BuNH2 adsorbed on α-cristobalite SiO2(101) with 2.4 OSiMe3 and 2.4 OH per nm² (coverage 0.61 per nm², intact) was studied in ωB97M-V//r2SCAN+rVV10 (remark: not checked against measurements; one of several forms of this termination), where its binding energy to the surface (negative if bound) equals -0.94 eV.